With GAM, we obtain for a Zn substitutional on Ag (Zn_Ag) in Ag2Au10Ca in P-1 (on 1 of 4 sublattice sites) an electronic density of states near the Fermi level (within about 0.4 eV) of 0.276 states/eV per atom.

Calculations on the (001) surface of TiNiCu2 in P4/nmm (10.4 Å film) with HSE (remark: doubtful: it includes the strain energy of another functional's geometry) yield a γ_surf of 1.98 J/m².

Calculations on a (100) slab of PtZr2Si2Ge (slab thickness of about 8 Å, indexed in the ordered cell, Ge atoms nearest the surface replaced with Ta) with SG4 yield a workfunction of 4.08 eV.

With HSE, we obtain for the CuSiAsS(11-20) surface in R3m (3.8 Å thin film) an EA of 3.83 eV.

Calculations on a neutral Al-on-Si antisite in PtAl4Si in R-3m (24-atom cell) with r2SCAN+SOC (remark: doubtful) yield an electronic density of states near the Fermi level (within about 0.4 eV) of 0.310 states/eV per atom.

Calculations on La4AgAl in P4/mmm with HSE yield an electronic density of states near the Fermi level (within about 0.2 eV) of 0.956 states/eV per atom.

Calculations on Al4Mo11Nb in Amm2 with r²SCAN yield an electronic density of states near the Fermi level (within about 0.4 eV) of 0.396 states/eV per atom.

With HSE12s, we obtain for the AlCo2YC(100) surface in Cmcm (3.8 Å thin film) a workfunction of 3.88 eV.

With GAM, we obtain for the (110) surface of NbRu2RhAl2 in P4mm (6.5 Å film) a workfunction of 4.47 eV.

Calculations on Ag4Au in I4/mmm with PET-OMat-S (machine-learned potential) yield an atomic volume of 17.8 A^3/atom.

With HSE, we obtain for the magnesium sulphate(100) surface in I-4 (10.4 Å thin film) a γ_surf of 0.48 J/m².

Calculations on Sn2Ge2S6SeTe in Cm with PET-OMat-S (machine-learned potential) yield a Voigt–Reuss–Hill shear modulus of 23.61 GPa, a Hill Young's modulus EH of 59.15 GPa, a highest phonon frequency at q = 0 for the cell used in the calculation of 306.2 cm^-1, an alloy formation enthalpy from the R3m parent compounds Sn4S6SeTe and Ge4S6SeTe of 9.090 meV/atom, a νH of 0.253 and an isotropic aggregate VP of 3.960 km s⁻¹.

With TASK, we obtain for Ag substituting for Al in NbRu2Al in Fm-3m (25% Ag) an electronic density of states near the Fermi level (within about 0.4 eV) of 0.486 states/eV per atom.

With GGA-PBEsol, we obtain for ReAcMgO6 in P312 an atomic volume of 13.8 A^3/atom.

Calculations on a Ru substitutional on Ir (Ru_Ir) in Ir3MnLa2 in R-3m (on 1 of 12 sublattice sites) with r²SCAN yield a ΔE_sub of 1.03 eV.

With M06-2X, we obtain for Ge substituting for In in Li2InGaS4 in I-4 (1 in 4) (remark: doubtful: the run may have ended in a false, metastable or unconverged electronic or spin state) a computed maximum gap around the Fermi energy of 2.561 eV, a computed gap between the highest occupied and lowest unoccupied levels of 0.000 eV, a net spin magnetisation per cell of 0.500 μ_B and a largest single-site spin moment (m_max) of 0.129 μ_B.

Calculations on Sn substituting for Ge (site 1 of 2) in Si4CGe3 in P-4m2 (1 in 12) with GFN1-xTB (tight binding) yield an electronic density of states near the Fermi level (within about 0.4 eV) of 0.087 states/eV per atom.

With HSE, we obtain for the Li2KAsBr6(11-20) surface in R-3 (13.4 Å thin film) a computed Eg of 3.62 eV.

With HISS, we obtain for Ca2RuZn3 in R-3m an electronic density of states near the Fermi level (within about 0.4 eV) of 0.373 states/eV per atom.

With r²SCAN, we obtain for In5NiCo4 in P4/mmm a net spin moment of 0.34 μ_B/atom.

With GGA-PBEsol, we obtain for Sn5AuP4 in I4/mmm a heat of formation of -0.09 eV per atom.

Calculations on MnCu4Te3Se in Cm with HSE yield a computed Eg of 0.00 eV.

Calculations on the TiMn2S4(010) surface in Cm (8.0 Å thin film) with HSE yield a largest single-site spin moment (m_max) of 4.181 μ_B.

With GGA-PBEsol, we obtain for a neutral Ca monovacancy (V_Ca) in CuNiCaSi2 in I-4m2 (periodic cell with 25 atoms) an electronic density of states near the Fermi level (within about 0.4 eV) of 0.502 states/eV per atom.

Calculations on neutral antisite Li on the Ag sublattice (Li_Ag) (site 1 of 2) in Ag3LiI4 in I-42m (32-atom cell, μi = μi(pure element)) with optB88-vdW (remark: doubtful: it includes the strain energy of another functional's geometry) yield a defect formation energy of -2.21 eV.

With HSE, we obtain for TiRbSe2 in C2/c a minimum nearest-neighbour distance of 2.450 Å.

Calculations on an Au substitutional on Pt (Au_Pt) in BiAlPt2Zr2 in Fdd2 (on 1 of 8 sublattice sites) with r²SCAN yield an a-axis length of 9.024 Å, a length of lattice vector b of 9.031 Å, a c of 12.73 Å, an average nearest-neighbor distance at the 8-coordinate dopant site of 2.802 Å and a lattice volume change on a per-atom basis of 0.773 %.

With r²SCAN, we obtain for InZr6Hf in P-6m2 an a-axis length of 6.405 Å and a c of 5.158 Å.

Calculations on Pd2LaMgGe2 in P-3m1 with r²SCAN yield an a-axis length of 4.351 Å, a c of 7.125 Å, a crystal density of 7.410 g/cm3, an avg. NN distance rNN of 2.696 Å and a minimum nearest-neighbour distance of 2.560 Å.

With PBEsol+D3(BJ)-ATM, we obtain for a neutral Te vacancy in UBiTe in P4/nmm (24-atom cell) an electronic density of states near the Fermi level (within about 0.4 eV) of 2.383 states/eV per atom, a DOS spin polarization near EF of 85.80 %, a net spin magnetisation per cell of 22.77 μ_B and a largest single-site spin moment (m_max) of 2.538 μ_B.

With r²SCAN, we obtain for a Ru substitutional on Pd (Ru_Pd) in delafossite CoPdO2 (on 1 of 7 sublattice sites) (remark: doubtful: differences from other cells or methods may come from unequal k-meshes, smearings or other settings) a largest single-site spin moment (m_max) of 1.403 μ_B.

Calculations on the (11-20) surface of YCuSi in P63/mmc (10.2 Å film) with HSE yield a workfunction of 3.85 eV.